Simulation summary

r²SCAN on r²SCAN+rVV10 geometries predicts that a C atom (in C4H12N, which has no bond to the surface; bonded to 3 H and C; 2.6 Å above the adsorbate-free surface's top heavy atom) of reacted HNEt2 (turned into C4H12N (with H from the slab, with no bond to the surface)) on amorphous SiO2 with 4.1 OH groups/nm² (coverage 0.69 per nm²) (remark: one small patch, and a learned potential made the glass; the surface is metastable, as it has a lower form; other products may be lower) has a Bader charge of C (ground state) of -0.05 e, a Bader charge of C (with the core hole, counting its charge) of -1.14 e and an adsorbate's gain of Bader electrons with the core hole (which overstates the charge transfer) of 0.05.